Computed values

When the point defect Ti_Al in amorphous lanthanum-aluminum-oxygen (20 at.% La, 20 at.% Al and 60 at.% O) (site-averaged) is calculated with HSE06 (remark: this method missed its lab check; a learned potential made the glass), the vertical charge transition level above the VBM, charge +1 to 0 is 5.07 eV, the vertical trap depth below the conduction band edge for q = +1 → 0 is 0.19 eV, the vertical charge transition level above the VBM, charge 0 to +1 is 1.94 eV, the vertical trap depth below the conduction band edge for q = 0 → +1 is 3.33 eV, the vertical charge transition level above the VBM, charge -1 to 0 is 3.44 eV and the vertical trap depth below the conduction band edge for q = -1 → 0 is 1.83 eV.